Computed values

crystal & space group & case & functional & remark & substitution energy [eV] \\
\hline
Sb4AsPS4 & Cm, monoclinic & Te on the S site (site 4 of 4), 1 in 12 & SevenNet-l3i5+D3(BJ) (machine-learned potential) & - & 0.58 \\
defect chalcopyrite ZnGa2S4 & - & Co on the Ga site (site 2 of 2), 1 in 10 & revPBE & doubtful: it includes the strain energy of another functional's geometry & 2.26 \\
D023 HfAl3 & I4/mmm & Ta substituting for Hf, 1 in 10 & GGA-PBEsol & doubtful: it includes the strain energy of another functional's geometry & 0.71 \\
In2Ga4P5As & P1, triclinic & Hf on the In site (next to 1 As and 3 P), 1 in 4 & GGA-PBEsol & - & 0.15 \\
ordered Si0.5Ge0.5 & P3m1, trigonal & As on the Ge site (site 5 of 6), 1 in 18 & GGA-PBEsol & - & 0.51 \\
PtSSe & - & P on the Se site in a sheet, 1 in 12 & SevenNet-l3i5 (machine-learned potential) & - & 0.04 \\
ordered Sc0.5Al0.5N & R-3m, rhombohedral & S on the N site, 1 in 14 & PET-OMat-S (machine-learned potential) & - & 2.26 \\
CoNi3Si4 & Pm, monoclinic & Mn on the Co site, under +2% of biaxial strain in the (100) plane (on the ordered crystal's own axes), 1 in 4 & GGA-PBEsol & - & 0.68 \\
Ti2AlN MAX phase & - & In on the Al site, 1 in 8 & DFT-LDA & doubtful: it includes the strain energy of another functional's geometry & 0.35 \\
SrCuP & P63/mmc & S substituting for P, 1 in 8 & r2SCAN meta-GGA & - & -0.24 \\
ScBi2GaO6 & R3, rhombohedral & Cd on the Bi site (site 1 of 2), 1 in 8 & GGA-PBEsol & - & 1.74 \\
AlB2-type MnB2 & P6/mmm & Cl substituting for B, 1 in 16 & PET-OMat-S (machine-learned potential) & - & 5.02 \\
Cd3SeTe2 & P3m1, trigonal & I on the Se site (site 1 of 2), 1 in 6 & MACE-MPA-0 (machine-learned potential) & - & 0.35 \\
MgZn5O6 & P3m1 & N substituting for O (site 2 of 6), 1 in 18 & GGA-PBEsol & - & 4.40 \\
SnGe & P-3m1 & Sb substituting for Ge, 1 in 18 & r2SCAN+SOC & doubtful: it includes the strain energy of another functional's geometry & 0.17 \\
rutile (TiO2) & - & Ge on the Ti site, 1 in 8 & GGA-PBEsol & - & 4.29 \\
CoNi3Si8 & Pm-3m, cubic & Al on the Ni site, 1 in 6 & PET-OMat-S (machine-learned potential) & - & 3.02 \\
NbVO5 & Cc, monoclinic & N on the O site (site 5 of 5), 1 in 20 & r2SCAN meta-GGA & doubtful: it includes the strain energy of another functional's geometry & 4.93 \\
TaNb3AsP3 & Cm, monoclinic & O on the P site (site 3 of 3), 1 in 9 & SevenNet-0 (machine-learned potential) & - & -0.24 \\
InGaS3 & R3c & Si substituting for Ga, 1 in 8 & GGA-PBEsol & doubtful & 0.65 \\
Mg2YB6 & P2/m & Lu substituting for Y, 1 in 4 & optB88-vdW & doubtful: it includes the strain energy of another functional's geometry & -0.38 \\
HfTiIr2Si4 & Pm, monoclinic & Pt on the Ir site (site 1 of 2), 1 in 8 & GGA-PBE & doubtful: it includes the strain energy of another functional's geometry & -0.16 \\
C3Si & P3m1, trigonal & In on the Si site, 1 in 9 & r2SCAN meta-GGA & doubtful & 6.08 \\
ordered Ge0.25Si0.75O2 & Cmmm, orthorhombic & F on the O site (site 3 of 3), 1 in 32 & r2SCAN+D3(BJ)-ATM & - & 3.43 \\
Mg2CdZnO4 & Pmm2 & Bi substituting for Zn, 1 in 4 & PBEsol+D3(BJ) & doubtful: it includes the strain energy of another functional's geometry & 3.09 \\
Sb2O5 & C2/c, monoclinic & As on the Sb site, 1 in 8 & PET-OMat-S (machine-learned potential) & - & 1.27 \\
Na2SnWO6 & R-3, rhombohedral & Nb on the W site, 1 in 4 & BLYP & doubtful: it includes the strain energy of another functional's geometry & 0.23 \\
WMoS2Te2 & P-6m2, hexagonal & P on the S site, under -1.6% of biaxial strain in the (0001) plane (on the ordered crystal's own axes), 1 in 8 & rVV10 & - & 1.18 \\
ordered Sn0.0625Ge0.0625Si0.875 & P-42m, tetragonal & Ga on the Si site (site 5 of 5), 1 in 28 & MACE-MPA-0 (machine-learned potential) & - & 0.29 \\
romarchite (SnO) & - & F on the O site, 1 in 16 & DFT-LDA & doubtful: it includes the strain energy of another functional's geometry & -0.31 \\
MgGa2O4 & I41/amd & In substituting for Ga, 1 in 8 & GGA-PBE & - & 1.16 \\
HgZnSe2 & P3m1 & Bi substituting for Se (next to 3 Hg and 1 Zn), 1 in 16 & GGA-PBEsol & - & 1.71 \\